[DFT (r2SCAN)] Nb7Mo (space group No. 123), (110) biaxial strain, ε = -1.5%: density of states within about 0.2 eV of the Fermi level = 1.221 states/eV per atom, energy relative to the unstrained cell = 4.239 meV/atom, mean in-plane stress, positive in tension = -2.609 GPa
[HSEsol] AsSeBr (space group No. 156): calculated band gap = 1.50 eV
[DFT (r2SCAN)] FeIr6Cu (space group No. 123) (remark: doubtful): orbital moment of the most magnetic element = 0.105 μB
[DFT (LDA)] PtNi6Ge (space group No. 187), FM: density of states within about 0.2 eV of the Fermi level = 1.627 states/eV per atom, spin polarisation near the Fermi level = -25.52 %, largest spin moment on one atom = 0.215 μB